{"formula": "rhombohedral KNbO3", "sg": "R3m", "case": "Y substituting for Nb, 1 in 7", "xc": "r2SCAN+D3(BJ)-ATM", "total spin magnetic moment of the cell [Bohr magnetons]": 2, "maximum atom-resolved spin moment [Bohr magnetons]": 0.213}
{"formula": "thenardite-type cadmium orthosilicate", "case": "neutral Si vacancy, simulation box of 28 atoms", "xc": "rMS-RPBEl", "total spin magnetic moment of the cell [Bohr magnetons]": 4, "maximum atom-resolved spin moment [Bohr magnetons]": 0.766}
{"formula": "ilmenite NiTiO3", "sg": "R-3", "case": "Cl substituting for O, 1 in 24", "xc": "AM05+U", "remark": "not the ground state", "total spin magnetic moment of the cell [Bohr magnetons]": 15, "maximum atom-resolved spin moment [Bohr magnetons]": 1.769}
{"formula": "tetragonal LaMn2Al2C", "sg": "P4/mmm", "case": "neutral Mn vacancy, simulation box of 24 atoms", "xc": "r2SCAN", "remark": "doubtful: the cell may not be fully relaxed", "total spin magnetic moment of the cell [Bohr magnetons]": 10.03, "maximum atom-resolved spin moment [Bohr magnetons]": 2.362}